[Boltzmann equation in r2SCAN+rVV10] ordered CdTe0.25S0.75 in No. 160: relative coherence contribution to the lattice thermal conductivity at room temperature (BTE, r2SCAN) = 2.68 %, κph anisotropy ratio (max/min, 300 K, r2SCAN-BTE) = 1.58, worst-direction phonon thermal conductivity kph at room temperature (Boltzmann transport, r2SCAN) = 2.70 W/(m K), average relative linewidth ⟨Γ/ω⟩ at room temperature from the r2SCAN phonon Boltzmann equation = 1.80 %, direction-averaged lattice thermal conductivity κL at room temperature from dispersion-corrected r2SCAN = 3.74 W/(m K)
[Boltzmann equation in r2SCAN] OsSn in No. 198: relative coherence contribution to the lattice thermal conductivity at room temperature (BTE, r2SCAN) = 3.53 %, κph anisotropy ratio (max/min, 300 K, r2SCAN-BTE) = 1.00, worst-direction phonon thermal conductivity kph at room temperature (Boltzmann transport, r2SCAN) = 3.41 W/(m K), average relative linewidth ⟨Γ/ω⟩ at room temperature from the r2SCAN phonon Boltzmann equation = 1.46 %, r2SCAN direction-averaged lattice thermal conductivity κL at room temperature = 3.4 W/(m K)
[Boltzmann equation in r2SCAN] Ca5Ga2As6 in No. 55: relative coherence contribution to the lattice thermal conductivity at room temperature (BTE, r2SCAN) = 10.12 %, κph anisotropy ratio (max/min, 300 K, r2SCAN-BTE) = 1.95, worst-direction phonon thermal conductivity kph at room temperature (Boltzmann transport, r2SCAN) = 1.96 W/(m K), mean relative phonon linewidth at room temperature (r2SCAN) = 1.5 %, BTE-calculated mean phonon thermal conductivity κph at room temperature using the r²SCAN functional = 2.62 W/(m K)
[Boltzmann equation in r2SCAN] Ca5Sb2Te2 in No. 64: relative coherence contribution to the lattice thermal conductivity at room temperature (BTE, r2SCAN) = 20.91 %, κph anisotropy ratio (max/min, 300 K, r2SCAN-BTE) = 1.20, worst-direction phonon thermal conductivity kph at room temperature (Boltzmann transport, r2SCAN) = 0.83 W/(m K), average relative linewidth ⟨Γ/ω⟩ at room temperature from the r2SCAN phonon Boltzmann equation = 3.41 %, BTE-calculated mean phonon thermal conductivity κph at room temperature using the r²SCAN functional = 0.94 W/(m K), direction-averaged κL (r2SCAN, 300 K, 20 nm grains) = 0.61 W/(m K)
[Boltzmann equation in r2SCAN] HgCd2O3 in No. 166: relative coherence contribution to the lattice thermal conductivity at room temperature (BTE, r2SCAN) = 4.97 %, κph anisotropy ratio (max/min, 300 K, r2SCAN-BTE) = 1.36, worst-direction phonon thermal conductivity kph at room temperature (Boltzmann transport, r2SCAN) = 5.12 W/(m K), average relative linewidth ⟨Γ/ω⟩ at room temperature from the r2SCAN phonon Boltzmann equation = 4.42 %, r2SCAN direction-averaged lattice thermal conductivity κL at room temperature = 5.74 W/(m K)
[Boltzmann equation in r2SCAN] Ca4Al2Si2O11 in No. 5: relative coherence contribution to the lattice thermal conductivity at room temperature (BTE, r2SCAN) = 25.80 %, κph anisotropy ratio (max/min, 300 K, r2SCAN-BTE) = 1.19, worst-direction phonon thermal conductivity kph at room temperature (Boltzmann transport, r2SCAN) = 3.21 W/(m K), average relative linewidth ⟨Γ/ω⟩ at room temperature from the r2SCAN phonon Boltzmann equation = 2.89 %, r2SCAN direction-averaged lattice thermal conductivity κL at room temperature = 3.49 W/(m K)
[Boltzmann equation in r2SCAN+rVV10] In4Te3 in Pnnm: relative coherence contribution to the lattice thermal conductivity at room temperature (BTE, r2SCAN) = 17.31 %, r2SCAN+rVV10 anisotropy ratio (max/min) of the lattice thermal conductivity at room temperature = 1.84, minimum over directions of the lattice thermal conductivity (LTC) at room temperature using r²SCAN with a dispersion correction = 0.49 W/(m K), r2SCAN+vdW average phonon linewidth-to-frequency ratio at room temperature = 3.6 %, BTE-calculated mean phonon thermal conductivity κph at room temperature using the r²SCAN functional = 0.67 W/(m K)
[Boltzmann equation in r2SCAN] ordered Mg0.5Zn0.5S in No. 115: relative coherence contribution to the lattice thermal conductivity at room temperature (BTE, r2SCAN) = 0.53 %, κph anisotropy ratio (max/min, 300 K, r2SCAN-BTE) = 1.26, worst-direction phonon thermal conductivity kph at room temperature (Boltzmann transport, r2SCAN) = 15.00 W/(m K), average relative linewidth ⟨Γ/ω⟩ at room temperature from the r2SCAN phonon Boltzmann equation = 0.96 %, BTE-calculated mean phonon thermal conductivity κph at room temperature using the r²SCAN functional = 17.61 W/(m K), direction-averaged κL (r2SCAN, 300 K, 20 nm grains) = 4.56 W/(m K)
[Boltzmann equation in r2SCAN+rVV10] Ga4SnSe7 in No. 7: relative coherence contribution to the lattice thermal conductivity at room temperature (BTE, r2SCAN) = 21.56 %, κph anisotropy ratio (max/min, 300 K, r2SCAN-BTE) = 1.92, worst-direction phonon thermal conductivity kph at room temperature (Boltzmann transport, r2SCAN) = 0.47 W/(m K), average relative linewidth ⟨Γ/ω⟩ at room temperature from the r2SCAN phonon Boltzmann equation = 3.32 %, BTE-calculated mean phonon thermal conductivity κph at room temperature using the r²SCAN functional = 0.66 W/(m K), average κ_lat (r2SCAN+vdW, 300 K, grain size 20 nm) = 0.405 W/(m K)
[Boltzmann equation in r2SCAN] Ag2CdSiSeS3 in No. 8: relative coherence contribution to the lattice thermal conductivity at room temperature (BTE, r2SCAN) = 23.75 %, κph anisotropy ratio (max/min, 300 K, r2SCAN-BTE) = 1.30, worst-direction phonon thermal conductivity kph at room temperature (Boltzmann transport, r2SCAN) = 0.45 W/(m K), average relative linewidth ⟨Γ/ω⟩ at room temperature from the r2SCAN phonon Boltzmann equation = 6.41 %, BTE-calculated mean phonon thermal conductivity κph at room temperature using the r²SCAN functional = 0.53 W/(m K)
[Boltzmann equation in r2SCAN] SrZrTeO6 in P312: relative coherence contribution to the lattice thermal conductivity at room temperature (BTE, r2SCAN) = 2.97 %, κph anisotropy ratio (max/min, 300 K, r2SCAN-BTE) = 1.76, worst-direction phonon thermal conductivity kph at room temperature (Boltzmann transport, r2SCAN) = 3.43 W/(m K), average relative linewidth ⟨Γ/ω⟩ at room temperature from the r2SCAN phonon Boltzmann equation = 1.47 %, BTE-calculated mean phonon thermal conductivity κph at room temperature using the r²SCAN functional = 5.18 W/(m K), direction-averaged κL (r2SCAN, 300 K, 20 nm grains) = 2.38 W/(m K)
[Boltzmann equation in r2SCAN] 4H-ZnS in P63mc: relative coherence contribution to the lattice thermal conductivity at room temperature (BTE, r2SCAN) = 0.52 %, κph anisotropy ratio (max/min, 300 K, r2SCAN-BTE) = 1.04, worst-direction phonon thermal conductivity kph at room temperature (Boltzmann transport, r2SCAN) = 30.18 W/(m K), average relative linewidth ⟨Γ/ω⟩ at room temperature from the r2SCAN phonon Boltzmann equation = 1.83 %, BTE-calculated mean phonon thermal conductivity κph at room temperature using the r²SCAN functional = 30.96 W/(m K), direction-averaged κL (r2SCAN, 300 K, 20 nm grains) = 3.87 W/(m K); vs lab value: ZnS (cubic, F-43m): thermal conductivity 0.27 W/(cm K) (300 K)
[Boltzmann equation in r2SCAN] Sc3RhO in No. 63: relative coherence contribution to the lattice thermal conductivity at room temperature (BTE, r2SCAN) = 5.36 %, average relative linewidth ⟨Γ/ω⟩ at room temperature from the r2SCAN phonon Boltzmann equation = 1.94 %
[Boltzmann equation in r2SCAN+rVV10] AgIn3P2Te2 in No. 115: relative coherence contribution to the lattice thermal conductivity at room temperature (BTE, r2SCAN) = 3.86 %, κph anisotropy ratio (max/min, 300 K, r2SCAN-BTE) = 2.43, worst-direction phonon thermal conductivity kph at room temperature (Boltzmann transport, r2SCAN) = 1.04 W/(m K), average relative linewidth ⟨Γ/ω⟩ at room temperature from the r2SCAN phonon Boltzmann equation = 3.84 %, direction-averaged lattice thermal conductivity κL at room temperature from dispersion-corrected r2SCAN = 2.03 W/(m K)
[Boltzmann equation in r2SCAN+rVV10] SnGeO3 in R-3: relative coherence contribution to the lattice thermal conductivity at room temperature (BTE, r2SCAN) = 1.36 %, average relative linewidth ⟨Γ/ω⟩ at room temperature from the r2SCAN phonon Boltzmann equation = 1.14 %, BTE-calculated mean phonon thermal conductivity κph at room temperature using the r²SCAN functional = 20.99 W/(m K), average κ_lat (r2SCAN+vdW, 300 K, grain size 20 nm) = 3.74 W/(m K)
[Boltzmann equation in r2SCAN] Zn2GeSiAs4 in No. 82: relative coherence contribution to the lattice thermal conductivity at room temperature (BTE, r2SCAN) = 0.52 %, κph anisotropy ratio (max/min, 300 K, r2SCAN-BTE) = 1.01, worst-direction phonon thermal conductivity kph at room temperature (Boltzmann transport, r2SCAN) = 19.18 W/(m K), average relative linewidth ⟨Γ/ω⟩ at room temperature from the r2SCAN phonon Boltzmann equation = 0.54 %, r2SCAN direction-averaged lattice thermal conductivity κL at room temperature = 19.3 W/(m K)
[Boltzmann equation in r2SCAN] 10H-SiC in No. 156: relative coherence contribution to the lattice thermal conductivity at room temperature (BTE, r2SCAN) = 0.66 %, κph anisotropy ratio (max/min, 300 K, r2SCAN-BTE) = 1.46, worst-direction phonon thermal conductivity kph at room temperature (Boltzmann transport, r2SCAN) = 264.60 W/(m K), mean relative phonon linewidth at room temperature (r2SCAN) = 0.1 %, r2SCAN direction-averaged lattice thermal conductivity κL at room temperature = 345.53 W/(m K); vs lab value: SiC (6H, P63mc): thermal conductivity 4.9 W/(cm K) (298 K)
[Boltzmann equation in r2SCAN+rVV10] CaGeSe2 in No. 6: relative coherence contribution to the lattice thermal conductivity at room temperature (BTE, r2SCAN) = 2.71 %, κph anisotropy ratio (max/min, 300 K, r2SCAN-BTE) = 1.47, worst-direction phonon thermal conductivity kph at room temperature (Boltzmann transport, r2SCAN) = 3.83 W/(m K), average relative linewidth ⟨Γ/ω⟩ at room temperature from the r2SCAN phonon Boltzmann equation = 1.94 %, BTE-calculated mean phonon thermal conductivity κph at room temperature using the r²SCAN functional = 4.44 W/(m K)
[Boltzmann equation in r2SCAN+rVV10] LiBC in No. 194: relative coherence contribution to the lattice thermal conductivity at room temperature (BTE, r2SCAN) = 0.36 %, κph anisotropy ratio (max/min, 300 K, r2SCAN-BTE) = 4.74, worst-direction phonon thermal conductivity kph at room temperature (Boltzmann transport, r2SCAN) = 28.08 W/(m K), average relative linewidth ⟨Γ/ω⟩ at room temperature from the r2SCAN phonon Boltzmann equation = 0.66 %, BTE-calculated mean phonon thermal conductivity κph at room temperature using the r²SCAN functional = 98.16 W/(m K)
[Boltzmann equation in r2SCAN] Sr3MoN4 in No. 15: relative coherence contribution to the lattice thermal conductivity at room temperature (BTE, r2SCAN) = 22.00 %, κph anisotropy ratio (max/min, 300 K, r2SCAN-BTE) = 1.28, worst-direction phonon thermal conductivity kph at room temperature (Boltzmann transport, r2SCAN) = 1.63 W/(m K), average relative linewidth ⟨Γ/ω⟩ at room temperature from the r2SCAN phonon Boltzmann equation = 2.80 %, BTE-calculated mean phonon thermal conductivity κph at room temperature using the r²SCAN functional = 1.79 W/(m K), direction-averaged κL (r2SCAN, 300 K, 20 nm grains) = 1 W/(m K)
[Boltzmann equation in r2SCAN] In2S3 in No. 167: relative coherence contribution to the lattice thermal conductivity at room temperature (BTE, r2SCAN) = 6.10 %, κph anisotropy ratio (max/min, 300 K, r2SCAN-BTE) = 1.27, worst-direction phonon thermal conductivity kph at room temperature (Boltzmann transport, r2SCAN) = 3.49 W/(m K), average relative linewidth ⟨Γ/ω⟩ at room temperature from the r2SCAN phonon Boltzmann equation = 2.98 %, r2SCAN direction-averaged lattice thermal conductivity κL at room temperature = 3.81 W/(m K)
[Boltzmann equation in r2SCAN] Ca2MgWO6 in P21/c: relative coherence contribution to the lattice thermal conductivity at room temperature (BTE, r2SCAN) = 9.67 %, κph anisotropy ratio (max/min, 300 K, r2SCAN-BTE) = 1.19, worst-direction phonon thermal conductivity kph at room temperature (Boltzmann transport, r2SCAN) = 4.62 W/(m K), mean relative phonon linewidth at room temperature (r2SCAN) = 2.1 %, r2SCAN direction-averaged lattice thermal conductivity κL at room temperature = 5.05 W/(m K)
[Boltzmann equation in r2SCAN] ordered Cd0.75Zn0.25S in No. 215: relative coherence contribution to the lattice thermal conductivity at room temperature (BTE, r2SCAN) = 1.35 %, κph anisotropy ratio (max/min, 300 K, r2SCAN-BTE) = 1.00, worst-direction phonon thermal conductivity kph at room temperature (Boltzmann transport, r2SCAN) = 10.59 W/(m K), average relative linewidth ⟨Γ/ω⟩ at room temperature from the r2SCAN phonon Boltzmann equation = 0.79 %, BTE-calculated mean phonon thermal conductivity κph at room temperature using the r²SCAN functional = 10.59 W/(m K), direction-averaged κL (r2SCAN, 300 K, 20 nm grains) = 2.33 W/(m K)
[Boltzmann equation in r2SCAN] Mg2GaSbN4 in No. 31: relative coherence contribution to the lattice thermal conductivity at room temperature (BTE, r2SCAN) = 0.32 %, κph anisotropy ratio (max/min, 300 K, r2SCAN-BTE) = 1.58, worst-direction phonon thermal conductivity kph at room temperature (Boltzmann transport, r2SCAN) = 48.28 W/(m K), average relative linewidth ⟨Γ/ω⟩ at room temperature from the r2SCAN phonon Boltzmann equation = 0.43 %, r2SCAN direction-averaged lattice thermal conductivity κL at room temperature = 62.2 W/(m K)
[Boltzmann equation in r2SCAN] Pd2InO4 in No. 88: relative coherence contribution to the lattice thermal conductivity at room temperature (BTE, r2SCAN) = 4.17 %, average relative linewidth ⟨Γ/ω⟩ at room temperature from the r2SCAN phonon Boltzmann equation = 1.18 %
[Boltzmann equation in r2SCAN+rVV10] kesterite-type Cu2ZnGeS4: relative coherence contribution to the lattice thermal conductivity at room temperature (BTE, r2SCAN) = 1.45 %, κph anisotropy ratio (max/min, 300 K, r2SCAN-BTE) = 1.01, worst-direction phonon thermal conductivity kph at room temperature (Boltzmann transport, r2SCAN) = 9.13 W/(m K), average relative linewidth ⟨Γ/ω⟩ at room temperature from the r2SCAN phonon Boltzmann equation = 2.35 %, BTE-calculated mean phonon thermal conductivity κph at room temperature using the r²SCAN functional = 9.21 W/(m K)
[Boltzmann equation in r2SCAN+rVV10] InSiSe3 in No. 162: relative coherence contribution to the lattice thermal conductivity at room temperature (BTE, r2SCAN) = 3.58 %, r2SCAN+rVV10 anisotropy ratio (max/min) of the lattice thermal conductivity at room temperature = 2.76, worst-direction phonon thermal conductivity kph at room temperature (Boltzmann transport, r2SCAN) = 1.54 W/(m K), r2SCAN+vdW average phonon linewidth-to-frequency ratio at room temperature = 1.8 %, BTE-calculated mean phonon thermal conductivity κph at room temperature using the r²SCAN functional = 3.35 W/(m K)
[Boltzmann equation in r2SCAN] Cu2ZnSiS4 in No. 31: relative coherence contribution to the lattice thermal conductivity at room temperature (BTE, r2SCAN) = 2.09 %, κph anisotropy ratio (max/min, 300 K, r2SCAN-BTE) = 1.30, worst-direction phonon thermal conductivity kph at room temperature (Boltzmann transport, r2SCAN) = 6.57 W/(m K), average relative linewidth ⟨Γ/ω⟩ at room temperature from the r2SCAN phonon Boltzmann equation = 2.32 %, r2SCAN direction-averaged lattice thermal conductivity κL at room temperature = 7.64 W/(m K)
[Boltzmann equation in r2SCAN+rVV10] arsenopyrite-type FeAsSe: relative coherence contribution to the lattice thermal conductivity at room temperature (BTE, r2SCAN) = 0.59 %, κph anisotropy ratio (max/min, 300 K, r2SCAN-BTE) = 1.12, worst-direction phonon thermal conductivity kph at room temperature (Boltzmann transport, r2SCAN) = 25.38 W/(m K), average relative linewidth ⟨Γ/ω⟩ at room temperature from the r2SCAN phonon Boltzmann equation = 0.24 %, direction-averaged lattice thermal conductivity κL at room temperature from dispersion-corrected r2SCAN = 27.0 W/(m K)
[Boltzmann equation in r2SCAN] ScAlCO in P63mc: relative coherence contribution to the lattice thermal conductivity at room temperature (BTE, r2SCAN) = 1.00 %, κph anisotropy ratio (max/min, 300 K, r2SCAN-BTE) = 1.17, worst-direction phonon thermal conductivity kph at room temperature (Boltzmann transport, r2SCAN) = 23.81 W/(m K), average relative linewidth ⟨Γ/ω⟩ at room temperature from the r2SCAN phonon Boltzmann equation = 0.90 %, BTE-calculated mean phonon thermal conductivity κph at room temperature using the r²SCAN functional = 26.43 W/(m K), direction-averaged κL (r2SCAN, 300 K, 20 nm grains) = 8.6 W/(m K)
[Boltzmann equation in r2SCAN] PbSb2O6-type SrSb2O6 in No. 162: relative coherence contribution to the lattice thermal conductivity at room temperature (BTE, r2SCAN) = 1.94 %, κph anisotropy ratio (max/min, 300 K, r2SCAN-BTE) = 2.66, worst-direction phonon thermal conductivity kph at room temperature (Boltzmann transport, r2SCAN) = 4.90 W/(m K), average relative linewidth ⟨Γ/ω⟩ at room temperature from the r2SCAN phonon Boltzmann equation = 0.96 %, r2SCAN direction-averaged lattice thermal conductivity κL at room temperature = 10.32 W/(m K)
[Boltzmann equation in r2SCAN+rVV10] AgZn2GaTe4 in No. 121: relative coherence contribution to the lattice thermal conductivity at room temperature (BTE, r2SCAN) = 2.14 %, κph anisotropy ratio (max/min, 300 K, r2SCAN-BTE) = 1.07, worst-direction phonon thermal conductivity kph at room temperature (Boltzmann transport, r2SCAN) = 4.22 W/(m K), average relative linewidth ⟨Γ/ω⟩ at room temperature from the r2SCAN phonon Boltzmann equation = 1.45 %, BTE-calculated mean phonon thermal conductivity κph at room temperature using the r²SCAN functional = 4.42 W/(m K)